DFT results

Ca2N2S in C2/c
functional: PBEsol
formation energy: -1.22 eV per atom

TaSn2S3Se3 in P3m1
functional: r2SCAN+rVV10
formation energy: -0.66 eV per atom

BaCu2O2 in I41/amd
functional: HSE06
formation energy: -1.46 eV per atom

triclinic scandium gallium niobium oxide (ScGaNb₂O₈) in No. 2
functional: r2SCAN
formation energy: -3.00 eV per atom

monoclinic In₅NP₂As₂ in No. 8
functional: r2SCAN+rVV10+SOC
remark: doubtful: it includes the strain energy of another functional's geometry
formation energy: -0.24 eV per atom

monoclinic In₂Sb₂Te₅S in No. 8
functional: LDA
formation energy: -0.24 eV per atom

monoclinic CoRhAs₂P₂ in No. 7
functional: MACE-MPA-0 (machine-learned potential)
formation energy: -0.50 eV per atom

monoclinic InAlBSb₃ in No. 8
functional: SevenNet-l3i5 (machine-learned potential)
formation energy: 0.16 eV per atom

Sn11Si in C2
functional: PBEsol
formation energy: 0.07 eV per atom

tetragonal Na₄H₈InBO₈Cl₂ in No. 115
functional: HSE06
formation energy: -1.54 eV per atom

ZnGa2SiAs4 in I-42m
functional: PBEsol
formation energy: -0.24 eV per atom

AgAuPdSn in F-43m
functional: PBEsol
formation energy: -0.23 eV per atom

monoclinic yttrium aluminum indium nitride (YAl₂InN₄) in No. 12
functional: AM05
remark: doubtful: it includes the strain energy of another functional's geometry
formation energy: -0.84 eV per atom

tetragonal nickel palladium silicide (NiPd₃Si₄) in No. 107
functional: SevenNet-0 (machine-learned potential)
formation energy: -0.44 eV per atom

monoclinic titanium tantalum niobium carbide (Ti₄Ta₃NbC₈) in No. 12
functional: PET-OMat-S (machine-learned potential)
formation energy: -0.80 eV per atom

Sr2IrCdIn in Cm
functional: r2SCAN+SOC
remark: doubtful: it includes the strain energy of another functional's geometry
formation energy: -0.37 eV per atom

monoclinic titanium selenide (TiSe₃) in No. 11
functional: r2SCAN
remark: doubtful: it includes the strain energy of another functional's geometry
formation energy: -0.94 eV per atom

orthorhombic V-Al compound V₅Al in No. 65
functional: rev-vdW-DF2
remark: doubtful: it includes the strain energy of another functional's geometry
formation energy: -0.10 eV per atom

alpha-WB in I41/amd
functional: r2SCAN
formation energy: -0.38 eV per atom
experimental value: formation enthalpy -71.1 kJ/mol (tetragonal, 298 K)

monoclinic Pb₃SnTeSSe₂ in No. 12
functional: LDA
remark: doubtful: it includes the strain energy of another functional's geometry
formation energy: -0.51 eV per atom

trigonal Ca-Zn-Ga compound Ca₃Zn₂Ga in No. 164
functional: BEEF-vdW
remark: doubtful: it includes the strain energy of another functional's geometry
formation energy: -0.32 eV per atom

AlY in Pm-3m
functional: SevenNet-l3i5 (machine-learned potential)
formation energy: -0.44 eV per atom

Sc2CuAl in P4/mmm
functional: LAK
formation energy: -0.38 eV per atom

hexagonal calcium platinum phosphide (CaPtP) in No. 187
functional: SevenNet-l3i5 (machine-learned potential)
formation energy: -1.13 eV per atom

tetragonal Zr₄CN in No. 109
functional: r2SCAN
formation energy: -1.07 eV per atom

rhombohedral magnesium yttrium cobalt oxide (MgY₂CoO₆) in No. 148
functional: vdW-DF2
remark: doubtful: it includes the strain energy of another functional's geometry
formation energy: -2.92 eV per atom

orthorhombic tin zinc oxide (Sn₂ZnO₃) in No. 31, 2D sheet, thickness 1 layer
functional: rVV10
formation energy: -1.28 eV per atom

tetragonal hafnium tungsten silicide (Hf₂WSi₂) in No. 127
functional: rVV10
remark: doubtful: it includes the strain energy of another functional's geometry
formation energy: -0.61 eV per atom

tetragonal Mg-V-Ru compound MgVRu₂ in No. 123
functional: TM
remark: doubtful: it includes the strain energy of another functional's geometry
formation energy: -0.21 eV per atom

orthorhombic barium yttrium nickel oxide (BaY₂NiO₅) in No. 71
functional: HSE06
remark: not the ground state
formation energy: -2.98 eV per atom

rhombohedral lithium calcium silver phosphide (Li₂CaAg₂P₂) in No. 166
functional: r2SCAN+SOC
remark: doubtful: it includes the strain energy of another functional's geometry
formation energy: -0.70 eV per atom

orthorhombic strontium lead selenide (SrPb₄Se₅) in No. 71
functional: HSE06
formation energy: -0.94 eV per atom